Calculated properties

When Pt$_2$Zn$_3$In$_2$ (space group P6$_3$/mmc, hexagonal) is calculated with r2SCAN, the Pt 5d orbital occupancy per atom is 9.2, the centre of gravity of the occupied Pt 5d states with respect to the Fermi energy is -3.60 eV, the Zn 3d orbital occupancy per atom is 10, the centre of gravity of the occupied Zn 3d states with respect to the Fermi energy is -7.53 eV, the In 5s orbital occupancy per atom is 1.3 and the centre of gravity of the occupied In 5s states with respect to the Fermi energy is -5.83 eV.
When Pt2Ga (space group Fm-3m) is calculated with r2SCAN, the DOS at the Fermi level (SOC included) is 0.34 per eV per atom.
We ran r2SCAN on Ag$_4$Zn$_2$Al$_5$ (space group C2/m, monoclinic) and found that its unscreened Drude plasma energy is 5.64 eV, its minimum unscreened plasma energy over polarizations is 5.26 eV, its lowest plasmon frequency is 11.96 eV, its −ε$_1$/ε$_2$ at 633 nm is 0.27, its solar energy absorption of an opaque layer is 30 % and its luminous transmittance of a 10 nm thick film is 11 %.
When Y$_6$C$_2$TeS$_3$ (space group C2/m, monoclinic) is calculated with r2SCAN, the Bader partial charge averaged over Y sites is 1.79 e, the Bader partial charge averaged over C sites is -2.37 e, the Bader partial charge averaged over Te sites is -1.38 e and the Bader partial charge averaged over S sites is -1.55 e.
We ran r2SCAN on Pt$_7$SnGe$_2$ (space group I4/mmm, tetragonal) and found that its Bader partial charge averaged over Pt sites is -0.42 e, its Bader partial charge averaged over Sn sites is 1.25 e and its Bader partial charge averaged over Ge sites is 0.86 e.
When La$_2$Cu$_4$Zn$_3$Al (space group P$\bar{4}$m2, tetragonal) is calculated with r2SCAN, the ΔH$_f$ is -0.3 eV per atom.
When RbKAs (space group Pmma, orthorhombic) is calculated with HSE06, the computed min. direct gap is 0.09 eV.
When CrGa2 (space group P4/mmm) is calculated with r2SCAN (remark: With all its spins parallel, the crystal lies 187 meV per spin above this order in r2SCAN, which is far more than in the model. So its spins don't follow the model, and none of these values can be relied on), the mean Cr spin magnetic moment including the spin polarization it induces is 2.26 Bohr magnetons.
When Ti$_3$Ni$_2$Pd$_2$As$_4$ (space group Pm, monoclinic) is calculated with r2SCAN, the mean atoms-in-molecules (AIM) basin volume for Ti is 10.3 Å^3, the mean atoms-in-molecules (AIM) basin volume for Ni is 12.8 Å^3, the mean atoms-in-molecules (AIM) basin volume for Pd is 17.4 Å^3 and the mean atoms-in-molecules (AIM) basin volume for As is 19.9 Å^3.
When Sc$_2$Cr$_3$Si$_4$ (space group P2$_1$/c, monoclinic) is calculated with r2SCAN, the ΔH$_f$ is -0.5 eV per atom.
We ran r2SCAN on barium cadmium diphosphate (BaCdP$_2$O$_7$) (space group P$\bar{1}$, triclinic) and found that its m$_e$* at 2° from the (100) plane normal is 0.41 mₑ, its effective electron mass along a direction 2° from [010] is 0.54 mₑ and its m$_e$* (⊥ ab) is 0.92 mₑ.
When Cu$_2$Au$_5$ (space group C2/c, monoclinic) is calculated with r2SCAN, the mean atoms-in-molecules (AIM) basin volume for Cu is 11.3 Å^3 and the mean atoms-in-molecules (AIM) basin volume for Au is 17.9 Å^3.
We ran r²SCAN+rVV10 on Sr$_2$CaSe$_3$ (space group P$\bar{3}$m1, trigonal) and found that its shear modulus is 32.5 GPa, its Young's modulus (Y) is 79.8 GPa, its negative ratio of transverse to axial strain is 0.23, its ρ is 4.34 g/cm³, its hydrostatic bulk modulus is 48.9 GPa and its A^U is 0.56.
When K$_3$AgCr$_2$O$_8$ (space group P$\bar{3}$m1, trigonal) is calculated with r2SCAN, the O 2p orbital occupancy per atom is 4.8 and the O 2p-band center vs. VBM (occupied states) is -2.67 eV.
We ran HSE06 on Y$_2$IrO$_6$ (space group P2$_1$/c, monoclinic) and found that its computed band gap is 1.8 eV.
We ran r2SCAN on Sr2BiAlO6 (space group P21/c) and found that its unsigned quadrupole coupling constant (QCC) of Bi is 15.5 MHz, its highest pure quadrupole resonance frequency of bismuth is 2.57 MHz, its electric field gradient (EFG) V$_{zz}$ at aluminum nuclei is 0.096 ×10²¹ V/m², its aluminum electric field gradient (EFG) asymmetry parameter is 0.27, its unsigned quadrupole coupling constant (QCC) of Al is 0.341 MHz and its highest pure quadrupole resonance frequency of aluminum is 0.101 MHz.